InAlNSb (#156), neutral missing N atom (next to 1 Al), 32-atom cell, μ_i = μ_i(pure element); DFT-r2SCAN; E_f: 1.30 eV
In4AlPSb4 (#160), neutral missing Sb atom (site 3 of 4), 30-atom cell, μ_i = μ_i(pure element); DFT-PBEsol; E_f: 1.89 eV
AuSnSb2 (#122), neutral Au on the Sb site, 32-atom cell, μ_i = μ_i(pure element); DFT-HSE06 (remark: doubtful: it includes the strain energy of another functional's geometry); E_f: 0.83 eV
Ag3Zn3In (#176), neutral missing Ag atom, 28-atom cell, μ_i = μ_i(pure element); r2SCAN+D3(BJ)+SOC (remark: doubtful: it includes the strain energy of another functional's geometry); E_f: 0.70 eV
InGa2AlP4 (#25), neutral P on the In site, 32-atom cell, μ_i = μ_i(pure element); vdW-DF3-opt2; E_f: 2.05 eV
Zr4ZnC2Bi (#187), neutral missing C atom, 32-atom cell, μ_i = μ_i(pure element); PET-OMAD-S (machine-learned potential); E_f: 2.86 eV
Nb2Ni3Si (#166), neutral Ni on the Nb site, 24-atom cell, μ_i = μ_i(pure element); PET-OMat-S (machine-learned potential); E_f: 0.29 eV
Ti2TaNbC2 (P3m1), neutral Nb vacancy (site 1 of 2), 48-atom cell, from the pure elements; DFT-PBEsol; E_f: 5.33 eV
Mo3S3Br (#148), neutral missing Br atom, 28-atom cell, μ_i = μ_i(pure element); PET-OMat-S (machine-learned potential); E_f: 2.69 eV
Y2Pt5Si2 (#123), neutral missing Y atom (12-fold site), 36-atom cell, μ_i = μ_i(pure element); DFT-r2SCAN; E_f: 4.91 eV
B2 TiZn, neutral Ti on the Zn site, Zn-rich case, periodic cell with 32 atoms; DFT-r2SCAN; E_f: 1.24 eV
Sn3Ge9Si2 (P1), neutral Sn-on-Ge antisite (site 5 of 9), 28-atom cell, from the pure elements; DFT (LDA) (remark: doubtful: it includes the strain energy of another functional's geometry); E_f: 0.14 eV
In3Ga5TeSe7 (P3m1), neutral Ga vacancy (site 1 of 5), 48-atom cell, from the pure elements; BEEF-vdW (remark: doubtful: it includes the strain energy of another functional's geometry); E_f: 2.64 eV
MgHfPt2Sb2 (#43), neutral Hf on the Pt site, 24-atom cell, μ_i = μ_i(pure element); DFT-HSE06 (remark: doubtful: it includes the strain energy of another functional's geometry); E_f: 5.16 eV
CsB3H3 (Fm-3m), neutral Cu interstitial, 28-atom cell, from the pure elements; DFT-r2SCAN; E_f: 3.98 eV
In2Ga2P3As (#160), neutral missing P atom (site 3 of 6), 48-atom cell, μ_i = μ_i(pure element); r2SCAN+rVV10 (remark: doubtful: it includes the strain energy of another functional's geometry); E_f: 3.13 eV